crystal, case, functional, remark, activation energy for migration of the Pt–vacancy pair on Cu sites along [-101] [eV], activation energy for migration of the Pt–vacancy pair on Cu sites along [1-21] [eV]
Pt diffusion along the Cu(111)/N-terminated WC-type TaN(0001) coincidence interface, "4:3 surface unit cells, twist angle 30°, in-plane strain in TaN of -0.6% and -0.6%", RPBE, the same calculation in r2SCAN missed its lab check; an idealized interface, 1.23, 1.23